exchange reaction ScBr₃(g) + Al(C₂H₅)₃(g) → Sc(C₂H₅)Br₂(g) + Al(C₂H₅)₂Br(g) by PBE0-D3(BJ)//ωB97X-D3(BJ) (remark: not checked against measurements) => molar reaction enthalpy ΔrH at T = 298 K 18.0 kJ mol⁻¹
zinc at the coincidence-lattice interface of molybdenum (110) with the oxygen-terminated (0001) face of α-quartz SiO₂, 1.19 nm² of interface per solute atom, surface cell ratio 17:6, relative rotation 4.7°, residual SiO₂ strain -0.9% / -4.3% by DFT (r2SCAN) (remark: not checked against measurements; an idealized interface, with no sites tried inside the SiO2; the partner has distorted; the conductor would break within itself first; the fracture surfaces are metastable; the bare oxygen-rich face may have a lower form) => free-surface segregation energy of a solute from a substitutional site in bulk Mo to the Mo fracture surface (negative if bound) -2.59 eV
amorphous In-Ga-Zn oxide (In:Ga:Zn = 2:3:1), H atom (neighbours Ga at 1.67 Å (which has 3 O), In at 1.82 Å (3 O); nearest O at 2.62 and 2.67 Å) at an O vacancy holding one H (charge +1; as H on metal; the missing O was bonded to 2 In and 1 Ga; nearest metals Ga at 1.9 Å, In at 1.9 Å, In at 2.5 Å, Ga at 2.9 Å and Zn at 3.0 Å) by DFT (r2SCAN) (remark: such values missed their lab check, which had only other elements; a learned potential made the glass) => C_Q(²H) 0.097 MHz, EFG asymmetry parameter η 0.09
amorphous SiO₂ with 4.1 F/nm², etch step (*O)2SiF2 + Cl2(g) → (*O)SiClF2 + *OCl (Cl2 breaking the Si-O back bond; once the site has reacted with 1 HF), initial bond lengths at one Si site: Si–F 1.56 and 1.57 Å, Si–O 1.60 and 1.60 Å, cell area 1.45 nm² by ωB97M-V//r²SCAN+rVV10 with a CCSD(T) cluster correction (remark: not checked against measurements; one patch of a glass that a learned potential made; one site of one small amorphous model; the surface is metastable, as it has a lower form) => ΔE_ads before reaction (negative if bound) -0.29 eV, reaction energy referenced to the separated reactants 1.37 eV
substitutionally Hf-doped MgZnO₂ (Pmc21), Hf_Zn on 3.12% of the Zn sites, 6.6×10²⁰ cm⁻³, atomically ordered alloy, neutral dopants on a regular lattice, r2SCAN cell of the dopant-free crystal, SOC off by DFT (r2SCAN) (remark: not checked against measurements) => center of the conduction-band Hf d level relative to the valence band edge 5.96 eV, lower edge of the resonant Hf d level in the CB with respect to the VBM 5.63 eV, upper edge of the Hf d level in the conduction band relative to the VBM 6.45 eV, degree of filling of the Hf d-derived band lying in the conduction band 0.0 %, Hf-projected weight of the Hf d resonance in the conduction band 39 %
AlP (space group F-43m) doped with 7.6×10²⁰ cm⁻³ Te occupying 3.12% of the P sublattice, regularly spaced neutral dopants, constrained to the pristine r2SCAN cell, no SO coupling by DFT (r2SCAN) (remark: not checked against measurements; the Fermi level is uncertain) => EF relative to the CB edge 0.324 eV
second transition state in the aqueous oxidation of the Si-Si bond of SiF3-Si(SiH3)(GeH3)2 (a cluster model of SiGe) by HO2⁻, 3 further explicit waters, etchant at 1 mol/L, multistep oxidation; at this point: Si-O forms, Si-Si breaks, O-O breaks and H transfer by B3LYP-D4/C-PCM => d(Si–Si) for the bond to the leaving group 2.483 angstrom, imaginary frequency magnitude 436 cm^-1
polar orthorhombic (Pca21) HfO2 with Sn on 6.25% of the cation sites, (111) film at -2% biaxial strain, one quasi-random Hf30Sn2O64 cell, uniform polarization reversal through the tetragonal structure by DFT (PBEsol) (remark: the same calculation in r2SCAN+rVV10 missed its lab check; real films switch at far lower fields) => Ec (intrinsic, max. path slope, forward) 13.8 MV/cm, backward intrinsic coercive field (maximum-slope estimate from the switching path) 13.0 MV/cm
sinoite (disilicon dinitride oxide), Al substitutional on Si adjacent to an Al substitutional on Si, charge 0, spin 1, about C1 symmetry, nucleus: Al with 1 O at 1.68 Å and 3 N at 1.79 to 1.89 Å, part of the defect, 1.86 Å from the atom with the most spin by PBEsol on HSE06 geometries => ²⁷Al quadrupolar coupling constant -7.90 MHz, ∫(ρ↑ − ρ↓) dV over the atom's Voronoi cell -0.001 electrons
the aqueous cleavage of the Si-C bond of Si(OH)3-C2H5 (a cluster model of a low-k film, as made or after a plasma) by HF2⁻, 3 further explicit waters, etchant at 1 mol/L, associative path by ωB97M-V/C-PCM//B3LYP-D4 (remark: this method missed its lab check) => complexation free energy at 25 °C (reactant complex minus separated reactants) 6.8 kJ mol⁻¹, free energy of the Si–F bond-forming transition state TS1 relative to the isolated reactants at 25 °C 64.7 kJ mol⁻¹, Gibbs free energy of the intermediate (adduct) relative to the separated reactants at 25 °C 48.7 kJ mol⁻¹, ΔG‡(TS2) with respect to the separated reactants for Si–C scission with H transfer at 25 °C 165.5 kJ mol⁻¹, product-complex free energy at 25 °C, referenced to the free reactants -94.2 kJ mol⁻¹
a-InZnO (In:Zn = 1:3), O atom (neighbours Zn at 1.91 Å (which has 4 O), Zn at 1.93 Å (4 O), In at 2.15 Å (4 O); 3.33 Å from the defect) at an O vacancy holding one H (charge -1; as H on metal; the missing O was bonded to 3 In and 1 Zn; nearest metals In at 1.6 Å, In at 2.0 Å, Zn at 2.3 Å, In at 2.7 Å and In at 3.6 Å) by DFT (r2SCAN) (remark: such values missed their lab check; a learned potential made the glass; it may ionize in a larger cell; metals trap two of the electrons, and in HSE06 such forms are almost never as stable as charge +1) => oxygen-17 quadrupolar coupling C_Q 4.50 MHz, EFG asymmetry parameter η 0.71
amorphous InGaZnO₄ surface model (OH coverage = 6.9 nm⁻²), band of the Ga-O stretch of O bonded to Ga and Si (mixed with the Si-O stretch of O bonded to Ga and Si; 2 modes per cell) at the reacting site after the step O-H* + O-SiH2(NEt2)* → (O)2SiH2* + HNEt2 (earlier: SiH2(NEt2)2 binds at O-H and loses NEt2 as HNEt2), 1.2 nm² supercell by rev-vdW-DF2 (remark: such values missed their lab check in r2SCAN+rVV10; one small patch, and a learned potential made the glass; the product may have lower forms) => intensity-weighted band center in the harmonic approximation 520 cm^-1
single Si vacancy in the near-interface region of Si₃N₄ on (111)-oriented Si, 1.7 Å into the Si from interface 1, Si coordination 4 by hybrid DFT (HSE06) (remark: one site in one model; one charge is only metastable; the defect moves or rebonds away from this site; this method missed its lab check; includes rebonding) => ΔQ (+2/0) 5.2 amu^½ Å
InSb (space group F-43m) doped with 2.3×10²⁰ cm⁻³ Zn occupying 1.56% of the In sublattice, ordered neutral dopants, undoped-host lattice (r2SCAN+rVV10), site sym. -43m by DFT (r2SCAN) (remark: not checked against measurements) => average bond length around Zn 2.652 angstrom, Zn off-center displacement 0.00 angstrom, ⟨dNN⟩ of the replaced atom in the pure host 2.824 angstrom
amorphous In-Ga-Zn oxide (In:Ga:Zn = 3:2:1), In atom (bonded to 5 O; 3.90 Å from the defect) at an O vacancy holding one H (charge -1; as H on metal; the missing O was bonded to 2 In and 1 Ga; nearest metals Ga at 1.9 Å, In at 2.3 Å, In at 2.3 Å, In at 3.3 Å and In at 3.5 Å) by LAK on r²SCAN geometries (remark: such values missed their lab check, which had only other elements; a learned potential made the glass; it may ionize in a larger cell; metals trap two of the electrons, and in HSE06 such forms are almost never as stable as charge +1) => ¹¹⁵In NMR quadrupolar coupling parameter C_Q 215 MHz
2D SiGeSeTe sheet with the SnS prototype structure, Si and Se on the upper face and Ge and Te on the lower face, zigzag-direction polar variant, lattice of the polar phase by DFT (PBEsol) (remark: not checked against measurements; the gap closes away from the polar form, so it's sensitive to the k-mesh; the gap closes, so it's sensitive to the k-mesh) => ΔE vs. the polar structure 78.63 meV per 4-atom cell
V_O defect in the interface region of a-Al₂O₃ on a-SiO₂, 5.2 Å from interface 1 on the amorphous Al₂O₃ side by HISS (remark: one site in one model; a nearby site is lower; a lower state of another sort isn't counted; includes a wider rearrangement of the stack; a lower structure may be missing; the same calculation in HSE06 missed its lab check) => (+2/0) charge transition level above the VBM of amorphous Al₂O₃ 4.97 eV
CO₂ adsorbed on the (101̄1) facet of Ni₂Al₃ with Al as the terminating layer by rev-vdW-DF2 => zero-point energy change on adsorption (ΔZPE) 0 eV, q_ads (Bader) -1.82 e, work-function difference between the surface with and without the adsorbate, one adsorbate per 1.21 nm² 0.44 eV, ω_max of the adsorbate (harmonic) 1254 cm^-1
bare monoclinic HfO2(-111), band of the Si-Cl stretch of Cl bonded to Hf and Si (mixed with the symmetric Si-Cl stretch of Cl bonded to Si; skeletal bend at Si bonded to three Cl and O; one mode per cell) at the reacting site after the step SiCl4 → SiCl3* + Cl*, 1.3 nm² cell by r²SCAN+rVV10 (remark: the product may have lower forms) => average interatomic distance in the bonds that stretch 2.084 angstrom, longitudinal Cartesian force constant between the bonded atoms 11.1 eV/Å², contribution of the assigned motion to the band 42 %
single In adatom on clean NiAl(110) by rev-vdW-DF2 (remark: the same calculation in r2SCAN+rVV10 missed its lab check on metal adatoms) => energy change on adsorbing an isolated atom on the surface (negative if bound) -2.639 eV
c-boron phosphide, Pd substitutional on B by hybrid DFT (HSE06) (remark: a charge may not be stable) => highest stable charge q 2 e
In₂O₃ with an amorphous structure, O atom (neighbours In at 2.11 Å (which has 6 O), In at 2.13 Å (6 O), In at 2.20 Å (5 O), In at 2.35 Å (6 O); 2.3 Å from the defect) at an O vacancy (charge +2; the missing O was bonded to 4 In; nearest metals In at 2.1 Å, In at 2.3 Å, In at 2.6 Å, In at 2.7 Å and In at 3.3 Å), 1 eV smearing, energy calibration from the experimental ZnO peak position by LAK with a full core hole on r²SCAN geometries (remark: such values missed their lab check; a learned potential made the glass) => O K-edge onset energy (σ = 0.25 Mb) 531.39 eV, absorption-weighted mean photon energy ⟨E⟩ at the O K edge from 528 to 548 eV 538.40 eV, O K-edge XAS peak position (1st of 4 peaks) 533.7 eV, energy of the 2nd of 4 peaks in the O K-edge XANES 538.0 eV, O K-edge XANES peak position (peak 3 of 4) 540.1 eV, E_peak (O K-edge XAS, peak 4 of 4) 543.5 eV
single Mo adatom on Al(111) with 0.25 ML Zr substituted into the top layer by transition-state theory on RPBE with r²SCAN+rVV10's prefactor (remark: not checked against measurements; a lower route may have been missed; the adatom is metastable, as it's lower once it enters or rearranges the surface; functionals disagree on its spin; the added element's arrangement is assumed; the prefactor is assumed, and may be tenfold off) => rate per path of the adatom exchange mechanism with a surface-layer atom at 25 °C 55000 s⁻¹, rate per path of the adatom exchange mechanism with a surface-layer atom at 100 °C 1.9e+06 s⁻¹, rate per path of the adatom exchange mechanism with a surface-layer atom at 250 °C 1.1e+08 s⁻¹, rate per path of the adatom exchange mechanism with a surface-layer atom at 400 °C 1e+09 s⁻¹
near-surface diffusion of atomic O into the Ru(101̄0) slab, weakest-bound atom of a 14.4 atoms/nm² O adlayer (10 per supercell), from its preferred adsorption site to its preferred subsurface site in the top 2.15 Å, others still adsorbed by r²SCAN+rVV10 on rescaled rev-vdW-DF2 geometries (remark: not checked against measurements; metastable, as a structure with a displaced host atom lies lower) => effective barrier for the overall process, ZPE not included 0.80 eV
the gas-phase protolysis TiFI3 + HF → TiF2I2 + HI by transition-state theory with Eckart tunneling on PBE0-D3(BJ)//ωB97X-D3(BJ) (remark: the same calculation in ωB97M-V missed its lab check on rates) => log10 of the high-pressure-limit rate constant (cm³ molecule⁻¹ s⁻¹) at 100 °C -16.8, log10 of the high-pressure-limit rate constant (cm³ molecule⁻¹ s⁻¹) at 200 °C -15.9, log10 of the high-pressure-limit rate constant (cm³ molecule⁻¹ s⁻¹) at 300 °C -15.3, log10 of the high-pressure-limit rate constant (cm³ molecule⁻¹ s⁻¹) at 400 °C -14.8
a-InGaO (In:Ga = 1:5), O atom (bonded to 1 In and 2 Ga at 1.82 to 2.16 Å), pristine structure from quench run 7 by HSE06 on r²SCAN geometries (remark: such values missed their lab check; a learned potential made the glass) => oxygen-17 quadrupolar coupling C_Q 5.98 MHz
reaction RuCl4* + Si* → RuCl3* + SiCl* on Ru/Si-terminated CsCl-type RuSi(110) precovered with 14.4 Si per nm², 0.97 nm² surface supercell by optB88-vdW//rev-vdW-DF2 (remark: the same calculation in rev-vdW-DF2 missed its lab check on clean surfaces' barriers; the surface itself rearranges; an adsorbed state may be short-lived; only an estimate, as no saddle converged) => activation energy relative to the separately adsorbed reactants 3.03 eV
BP (space group F-43m) doped with 6.7×10²⁰ cm⁻³ Se occupying 1.56% of the P sublattice, regularly spaced neutral dopants, constrained to the pristine r2SCAN cell, no SO coupling by DFT (r2SCAN) (remark: not checked against measurements) => number of conduction electrons per impurity atom 1
AlGa₇As₈ in F4̄3m, No. 216, Zn substitutional on Al, atomically ordered alloy by DD-RSH-CAM => minimum Zn–As interatomic distance in charge state -1 2.45 angstrom, zinc displacement from the lattice site in the -1 charge state 0.00 angstrom
(100)-oriented LiF surface, ligand transfer F* + SnCl4 → Cl* + SnFCl3, which hands Cl to a top Li atom (originally bonded to 5 F), surface unit cell of 1.18 nm² by ωB97M-V//r²SCAN+rVV10 (remark: r2SCAN+rVV10 missed its lab check on barriers; no saddle was found) => activation energy from the adsorbed state 1.10 eV, highest overall barrier between any state and a later state, with the desorption step counted 1.10 eV
β-Ga₂O₃ (010) surface without adsorbates, C atom (in C2H5Zn; bonded to 2 H, C and Zn) of reacted ZnEt2 (split into C2H5Zn (on Ga and O) and C2H5 (on Ga)), θ = 0.73 nm⁻² by r²SCAN ΔSCF on r²SCAN+rVV10 geometries (remark: not checked against measurements; the surface is metastable, as it has a lower form; other products may be lower) => carbon 1s core-level binding energy shift relative to C with 2 H, C and Zn neighbours in gaseous diethylzinc 1.26 eV, initial-state C 1s shift relative to C bonded to 2 H, C and Zn in diethylzinc vapour 2.70 eV, final-state (screening) part of the C 1s shift (relative to C bonded to 2 H, C and Zn in gaseous ZnEt2) -1.44 eV
single interstitial Rh atom in a-TiSi₂O₆, charge state 0, averaged over cells by DD-PBE0 on r²SCAN geometries (remark: not checked against measurements; a learned potential made the glass) => barrier for 10 Å migration out of its deepest site 1.27 eV